NiAl (Pm-3m, No. 221), (5 5 -1) face, unreconstructed, vicinal to (110), lowest-energy edge termination in PBEsol at midway chemical potentials, whose least coordinated atom is Al with 7 neighbours, with 0.5 more Al atoms per period than the crystal and its terraces would have by RPBE on rescaled PBEsol geometries (remark: not checked against measurements) => surface energy (chemical potentials midway between the pure elements' limits) 1.55 J/m²
unsupported 12-cation-layer (011) slab cleaved from ferroelectric o-Hf0.5Zr0.5O2 (Pca21), polar axis c, Hf and Zr in alternate planes, with 1 × (F⁻ added on the positive face and O replaced by F on the negative face) per 37 Å² cell by r2SCAN+rVV10 (remark: not checked against measurements) => surface energy (mean of both faces, relative to the crystal and free HF and H2O at 0 K) 1.19 J/m², energy relative to the bulk monoclinic (P21/c) phase and free HF and H2O at 0 K 270.0 meV per cation, energy of the crystal that it was cut from relative to the bulk monoclinic (P21/c) phase 38.7 meV per cation, vacuum level at the polarization's positive face minus that at its negative face 2.18 eV
vacuum-separated ZrO2 (110) slab containing 8 cation layers and constructed from the monoclinic structure (space group P21/c), 1×2 cell, bare by PBEsol on r2SCAN+rVV10 geometries (remark: not checked against measurements) => surface energy (mean of both faces) 1.37 J/m², energy relative to the bulk monoclinic (P21/c) phase 412.1 meV per cation, magnitude of the difference between its faces' vacuum levels 0.00 eV
freestanding (100)-oriented cubic fluorite CeO2 (Fm-3m) film 6 cation layers thick, with 3 H2O taken up on each face per 29 Å² cell by HSE06 on r2SCAN+rVV10 geometries (remark: the same calculation in r2SCAN+rVV10 missed its lab check) => surface energy (mean of both faces, relative to the crystal and free H2O at 0 K) -0.18 J/m², energy change from the bare film (per H2O taken up, negative if favorable) -1.047 eV
free-standing (010) slab of antipolar orthorhombic (Pbca) HfO2 with 6 cation layers, indexed on a 10.0 × 5.2 × 5.0 Å cell, at -3% biaxial strain, bare by LDA on r2SCAN+rVV10 geometries (remark: not checked against measurements) => surface energy (mean of both faces, relative to the equally strained crystal) 2.24 J/m², energy relative to the bulk monoclinic (P21/c) phase without strain 617.4 meV per cation, energy of the equally strained crystal that it was cut from relative to the bulk monoclinic (P21/c) phase without strain 66.5 meV per cation, magnitude of the difference between its faces' vacuum levels 0.00 eV
PdAl(100) surface (P2_13, No. 198), outer planes as cut: AlPd/AlPd/Al/Pd at depths of 0.0/1.5/2.4/2.5 Å by RPBE//rev-vdW-DF2 (remark: not checked against measurements) => surface energy 1.71 J/m²
HfSi(011) surface (Pnma, No. 62), outer planes as cut: Si2/Si2/Hf2/Hf2 at depths of 0.0/0.7/1.5/2.2 Å, axes: 6.9 × 3.8 × 5.2 Å by optB88-vdW//rev-vdW-DF2 (remark: not checked against measurements) => surface energy (at mid-range chemical potentials) 2.02 J/m²
MoSi2, (3 2 -1) surface, C11b structure, unreconstructed, vicinal to (110), third lowest-energy edge termination in PBEsol at midway chemical potentials, whose least coordinated atom is Mo with 5 neighbours, with 1 fewer Si atom per period than the crystal and its terraces would have by r2SCAN+rVV10 on rescaled PBEsol geometries (remark: not checked against measurements) => surface energy (chemical potentials midway between the pure elements' limits) 3.06 J/m²
Ni2Si (Pnma), (101) surface, outer planes as cut: Ni/Si/Si/Ni at depths of 0.0/0.3/1.1/1.3 Å, axes: 5.0 × 3.7 × 7.0 Å by RPBE//rev-vdW-DF2 (remark: not checked against measurements) => surface energy (at mid-range chemical potentials) 1.85 J/m²
a free-standing (100) film of 10 cation layers cut from brookite (Pbca) TiO2, indexed on a 9.2 × 5.4 × 5.1 Å cell, bare by r2SCAN on r2SCAN+rVV10 geometries (remark: not checked against measurements) => surface energy (mean of both faces) 1.15 J/m², magnitude of the difference between its faces' vacuum levels 0.02 eV
NbSi2(10-11) surface (P6_422, No. 181), outer planes as cut: Si/Si/Si/Si at depths of 0.0/0.6/0.7/1.3 Å by rev-vdW-DF2 (remark: not checked against measurements) => surface energy (at mid-range chemical potentials) 2.23 J/m², surface energy (Si-poor limit) 2.39 J/m², surface energy (Si-rich limit) 2.08 J/m²
RhSi(110) surface (Pnma, No. 62), outer planes as cut: Si/Rh2/Si/Si at depths of 0.0/0.5/1.0/1.4 Å, axes: 5.6 × 3.1 × 6.4 Å by r2SCAN+rVV10//rev-vdW-DF2 (remark: not checked against measurements) => surface energy 2.41 J/m²